First-principles data

r2SCAN run on TiPdSi (space group Pnma), (101) surface finished: work function = 4.0 eV
r2SCAN+D4 run on Zr₅As₂Te₄ (space group C2/m, no. 12), (101)-oriented surface finished: work function = 4.0 eV
r2SCAN+rVV10 run on intermetallic La₂Rh₃Sn₅ (space group Ibam, no. 72), (011)-oriented surface finished: work function = 3.9 eV
r2SCAN run on zirconium tungsten silicide (ZrWSi) (space group Pnma, no. 62), (101)-oriented surface finished: work function = 3.7 eV